Computed values

the polar Pca2₁ phase of HfO2 with 6.25 cat.% Gd and 6.25 cat.% Ta (stress-free, one quasi-random Hf28Gd2Ta2O64 cell, uniform polarization reversal with the polar and spacer layers swapping roles) was studied in r2SCAN+rVV10 (remark: another path to the same state is lower; 4f levels left out), where its volume per cation at the transition state equals 35.57 Å^3 and its calculated E_g (at the transition state) equals 4.65 eV. Within DFT (r2SCAN), the complex formed by a Si dopant on a Hf site and a Ca dopant on a Hf site in m-HfO2 (charge -2, C1 symmetry) (remark: the structure may be metastable in r2SCAN) is found to have an average distance between the defect Si atom and 3 neighboring O atoms of 1.652 Å and a net μ_spin of 0 μB. Within RPBE//rev-vdW-DF2, the reaction Rh(C2H4)2(Cp)* + H* → Rh(C2H4)2* + CpH* on Al/Rh-terminated RhAl(110) (remark: the path may rise further; only an estimate, as no saddle converged) is found to have a reaction barrier referenced to the separately adsorbed reactants of 1.50 eV. Within DFT (r2SCAN), a recoiling N atom in Si3N4 (β-Si3N4 structure, off the threefold axes, bonded to 3 Si, 182-atom cell at 0 K, kicked along [0.21 -0.78 0.57 1], 27° from pointing at a bonded neighbour, on a line that passes 0.8 Å from the Si atom 1.5 Å ahead, one trajectory after a recoil of 24.8 eV) (remark: not checked against measurements) is found to have a stored energy E_stored of the displacement damage after structural relaxation of 9.93 eV. the Sc + Re system (two neutral atoms in free space) (lowest electronic state found, relative to the separate atoms) was studied in scalar-relativistic MP2 (remark: not checked against measurements), where its interatomic potential at 0.9 Å equals 214.6 eV. Within optB88-vdW//rev-vdW-DF2, MoOI4/Mo(321) (remark: the same calculation in rev-vdW-DF2 missed its lab check; some starts fell apart, so it may be short-lived) is found to have an adsorption energy (negative values indicate binding) of -8.22 eV and a ΔE_form (ref. Mo(s), HI(g), H2O(g), H2(g)) of -9.56 eV. tetragonal LaC2 (r2SCAN structure) was studied in hybrid DFT (HSE06), where its (ρ₀λ)_a, constant mean free path equals 14.7 ×10⁻¹⁶ Ω m², its ρλ along the c axis at constant λ equals 9.73 ×10⁻¹⁶ Ω m² and its constant-mean-free-path ρλ (harmonic mean over the three principal axes) equals 12.6 ×10⁻¹⁶ Ω m². Within hybrid DFT (HSE06), a Mg dopant on an Al site in sapphire (Al2O3) (charge +1, spin 1, about C1 symmetry, nucleus: O with 4 Al at 1.87 to 2.02 Å, 2.48 Å from the atom with the most spin) is found to have a principal component of A(¹⁷O) with the smallest absolute value of 3.13 MHz, an intermediate-magnitude principal value of the ¹⁷O hyperfine tensor of 3.23 MHz, a ¹⁷O A-tensor eigenvalue of largest magnitude of -34.6 MHz and a core spin-polarisation contribution to A_iso(¹⁷O) of 10.5 MHz. gaseous HfCl4(NMe3) (name: tetrachloro(trimethylamine)hafnium) was studied in binary-encounter-Bethe (BEB) theory on Hartree-Fock orbitals with an ωB97M-V threshold (remark: not checked against measurements; Hartree-Fock's electronic state may differ from DFT's), where its peak total electron-impact ionisation cross-section equals 25.4 Å² and its electron energy at the ionization cross section maximum equals 74 eV. Within DD-PBE0 on HSE06 geometries, the complex formed by a N monovacancy and an Al dopant on a Si site in sinoite (Si2N2O) (charge +1, spin 1/2, about C1 symmetry, nucleus: Si with 1 O at 1.59 Å and 2 N at 1.69 to 1.70 Å, with the most spin) (remark: this charge is never the stable one; not fully relaxed; the isotropic part lacks core polarization) is found to have an isotropic hyperfine interaction with the ²⁹Si nucleus of -234 MHz and a b(²⁹Si) (A∥ = a + 2b) of -28.5 MHz. A surface Ru atom (bonded to O and 9 Ru, and to C of the adsorbate; 1.1 Å below the adsorbate-free surface's top heavy atom) beside intact adsorbed hexafluoroacetylacetone (enol) on Ru(0001) with one hcp-bound O atom per four top-layer Ru atoms (2×2 periodicity) (coverage 0.99 per nm²) was studied in PBEsol ΔSCF on r2SCAN+rVV10 geometries (remark: its lab check passed, but had no case like this), where its Ru 3d5/2 core-level binding energy relative to E_F (calibrated against one experimental peak) equals 280.04 eV and its Ru 3d5/2 chemical shift referenced to the substrate's own Ru 3d5/2 line equals 0.05 eV. the gas-phase dissociation Te(NMe2)2⁻ → Te(NMe2) + NMe2⁻ was studied in ωB97M-V//ωB97X-D3(BJ) (remark: not checked against measurements), where its 0 K dissociation energy equals 1.66 eV. Within rev-vdW-DF2, gaseous ZnC7H16O, the monomer of Zn4(OCH2tBu)4(Et)4 (from the crystal with space group P42/n, 2 formula units per primitive cell) is found to have a magnitude of the molecular dipole of 1.66 D. The reaction MoCl5 → MoCl5* (between the inhibitors) at a full inhibitor layer of acetic acid (bound by AcOH + OH* → C2H3O2* + H2O; 5.7 per nm²), less one molecule per cell, on w-CoO(0001) with a bridging OH density of 5.7 × 10¹⁴ cm⁻² (Co native oxide model) (1.40 nm² cell, gas at 10 Pa) was studied in transition-state theory on rev-vdW-DF2//r2SCAN+rVV10 (remark: not checked against measurements; from a constrained structure, not a true saddle; its electronic state is in doubt; the product can fall back, so it assumes a further step that takes 1 s; the top may be a constrained point on the way into the layer; this method nearly closes the oxide's gap; with estimated vibrations), where its log10 of the net rate per site in s⁻¹ at 250 °C, ignoring competing reactions equals 3.1, its log10 of the net rate per site in s⁻¹ at 400 °C, ignoring competing reactions equals -0.5 and its log10 of the net rate per site in s⁻¹ at 550 °C, ignoring competing reactions equals -2.8. the PdO⁺ + Br + 2e⁻ channel in electron ionization of gaseous PdOBr was studied in PBE0-D3(BJ)//ωB97X-D3(BJ) (remark: not checked against measurements), where its 0 K thermochemical threshold energy equals 11.49 eV. Within DFT (r2SCAN), an O atom (bonded to 2 In and 1 Zn; 3.04 Å from the defect) at interstitial H (charge -1; as H on metal; nearest metals In at 1.7 Å, In at 2.2 Å, Zn at 2.3 Å, Zn at 3.4 Å and In at 3.5 Å) in amorphous In-Ga-Zn oxide (In:Ga:Zn = 10:1:1) (remark: such values missed their lab check; a learned potential made the glass; usually not the lowest form at this charge; includes a lasting rearrangement of the glass) is found to have a ¹⁷O quadrupolar coupling constant C_Q of 4.77 MHz and an electric-field-gradient (EFG) asymmetry η of 0.58.